Computed values

Se substituting for Cl in Cs2TlRhCl6 [Fm-3m] (1/24 substitution) was studied in r2SCAN meta-GGA, where its lattice constant a equals 10.72 angstrom, its mean separation between the doped site and its nearest neighbour (NN) equals 2.341 angstrom and its change in cell volume per atom equals 0.631 %. Within r2SCAN+D3(BJ), Ga substituting for Ta (site 3 of 3) in 4Ha-TaSe2 (1/12 substitution) is found to have a lattice constant a of 3.479 angstrom, a c of 25.31 angstrom, a mean distance between the dopant and its 6 nearest neighbours of 2.854 angstrom and a change in cell volume per atom of 0.517 %. Within r2SCAN meta-GGA, Se substituting for Te (site 1 of 2) in CdZn5S4Te2 [P3m1] (1/8 substitution) is found to have a lattice constant a of 4.026 angstrom, a c of 19.84 angstrom, a mean distance between the dopant and its 4 nearest neighbours of 2.450 angstrom and a change in cell volume per atom of -1.029 %. Cd substituting for Al (next to 6 Al and 8 Ru) in Ru3PtAl4 [Pmmm] (1/16 substitution) was studied in r2SCAN meta-GGA, where its lattice constant a equals 3.057 angstrom, its b-axis length equals 4.221 angstrom, its c equals 8.451 angstrom, its mean distance between the dopant and its 14 nearest neighbours equals 2.807 angstrom and its change in cell volume per atom equals 1.460 %. Fe substituting for Pt in Pt2Cu2Al [R-3m] (1/14 substitution) was studied in r2SCAN meta-GGA, where its lattice constant a equals 2.723 angstrom, its c equals 32.05 angstrom, its mean distance between the dopant and its 12 nearest neighbours equals 2.719 angstrom and its change in cell volume per atom equals -0.457 %. Within r2SCAN meta-GGA, Re substituting for Pt (site 2 of 3) in PtS [P42/m] (1 in 16) is found to have a lattice constant a of 6.493 angstrom, a c of 6.548 angstrom, a mean distance between the dopant and its 4 nearest neighbours of 2.375 angstrom and a change in cell volume per atom of 0.281 %. Within r2SCAN meta-GGA, Cd2HgO3 [Cm] is found to have a lattice constant a of 6.263 angstrom, a b-axis length of 10.88 angstrom and a c of 3.618 angstrom. ordered Ga0.4Al0.6P [R3m] was studied in r2SCAN meta-GGA, where its lattice constant a equals 3.864 angstrom and its c equals 47.30 angstrom. Within r2SCAN meta-GGA, Sb substituting for W in a sheet of WSe2 (1 in 12) is found to have a lattice constant a of 3.382 angstrom, a thickness between the outermost atoms of 3.329 angstrom, a mean distance between the dopant and its 6 nearest neighbours of 2.715 angstrom and a change in the in-plane area per atom of 4.114 %. Within DFT (PBEsol), AuCrTe2 [R-3m] is found to have a lattice constant a of 3.948 angstrom, a c of 23.88 angstrom, a crystallographic density Dx of 7.792 g/cm^3, a mean NN distance of 2.594 angstrom and a shortest interatomic distance of 2.565 angstrom. Sn substituting for Bi (3-fold site) in CaBi2TiO6 [R3] (1/6 substitution) was studied in HSE06 hybrid DFT, where its lattice constant a equals 5.759 angstrom, its c equals 14.52 angstrom, its mean distance between the dopant and its 3 nearest neighbours equals 2.117 angstrom and its change in cell volume per atom equals -1.788 %. Pb substituting for In (site 5 of 6) in Au5In6Sb4 [P1] (1 in 12) was studied in DFT (PBEsol), where its lattice constant a equals 4.669 angstrom, its b-axis length equals 8.102 angstrom, its c equals 10.58 angstrom, its mean distance between the dopant and its 10 nearest neighbours equals 3.186 angstrom and its change in cell volume per atom equals 0.871 %.